## paraelectric Al2BaO4, (0001) biaxial strain, ε∥ = +2.4%, ε⊥ = 0
HSE results
remark: doubtful
hole effective mass (harmonic mean over directions): 2.695 m0

## ordered Nb3Mo0.25W0.75 (space group I4/mmm, No. 139), -0.5% (001) biaxial strain
PBEsol+DMFT results
maximum long-time d-shell magnetic moment in the paramagnetic phase: 0.144 Bohr magnetons
largest instantaneous d-electron local moment: 1.764 Bohr magnetons
mass enhancement m*/m: 1.089

## AlIn2NAs2 (space group P-3m1, No. 164)
GGA-PBEsol results
elastic modulus C33: 144.9 GPa
elastic modulus C44: 48.20 GPa
νH: 0.339
longitudinal sound speed in the polycrystalline material: 4.612 km s⁻¹
aggregate shear-wave velocity VS: 2.275 km s⁻¹
elastic Debye temperature θD: 291.9 K

## C8H10N2 (space group P21/c, No. 14), at a pressure of 2 GPa
G0W0+BSE results
ground-state direct-exciton binding energy: 2.149 eV
lowest bright exciton energy: 6.992 eV
refractive index n at 589 nm with electron-hole interaction: 1.675

## CoC4N2H4F2 (space group Cmmm, No. 65)
rVV10 results
remark: not the ground state
maximum spin magnetic moment on a single atom: 2.634 Bohr magnetons

## MgHg2SSe2 (space group P-3m1, No. 164), at the lattice parameters of Cd2MgSSe2
r²SCAN results
theoretical VBM–CBM gap: 0.00 eV

## PdK2 (space group P6/mmm, No. 191)
RPA@r2SCAN results
formation enthalpy: 0.22 eV per atom

## ScBN2 (space group R3m, No. 160)
HSE results
lowest zone-center optical phonon frequency (negative if imaginary): 143.4 cm^-1